Simulation summary

Crystal  Space group  Case  Theory  Remark  Result
iridium  #225  decohesion at a (111) layer of lead atoms substituting for iridium, Pb areal density 3.91 nm⁻², i.e. 1 per 4 in-plane primitive cells, uncharged cell, interlayer spacing 2.22 Å at the cut  RPBE on rescaled r2SCAN geometries  the same calculation in r2SCAN missed its lab check  relaxed ΔW$_{sep}$ per Pb atom (bulk-to-surface E$_{seg}$, negative if embrittling) -3.19 eV; relative change in relaxed work of separation with respect to the pure crystal -47.1 %
amorphous phase of In-Ga-Zn-O with 2:1:1 cation stoichiometry  -  Ga atom (bonded to 5 O; 3.94 Å from the defect) at an O vacancy (charge 0; the missing O was bonded to 2 In, 1 Ga and 1 Zn; nearest metals Ga at 2.2 Å, Zn at 2.2 Å, In at 2.3 Å, In at 2.6 Å and In at 3.0 Å)  r2SCAN meta-GGA  not checked against measurements; a learned potential made the glass; includes a lasting rearrangement of the glass; with the core hole its sign may differ  initial-state Ga 1s binding energy relative to the average for gallium in the defect-free film 0.31 eV; change in the atom's initial-state Ga 1s binding energy on introducing the defect 0.44 eV
an Al vacancy near the interface of SiO2 on the polar faces of Al0.25Ga0.75N  -  5.9 Å into the Al0.25Ga0.75N from interface 1, the metal face, (0001), of Al0.25Ga0.75N against SiO2, at a site bonded to 4 N  HISS  one site in one model; a broken-symmetry spin state; the same calculation in HSE06 missed its lab check  disproportionation energy U_eff for 2 D^q → D^(q+1) + D^(q−1), q = 0 0.59 eV
the second transition state in the aqueous cleavage of the Zr-O bond of Zr(OSiH3)2(OH)-OSiH3 (a cluster model of a silicate of Zr) by H2O2 (keeping its O-O bond)  -  3 further explicit waters, etchant at 1 mol/L, a path on which the metal first binds the new group; at this point: 2 H transfers  ωB97M-V/SMD//B3LYP-D4  -  Wiberg bond index (WBI) for the Zr-O bond to the departing group 0.73; q$_{IAO}$(central Zr) 1.74 e; IAO-derived partial atomic charge on the O being displaced -0.94 e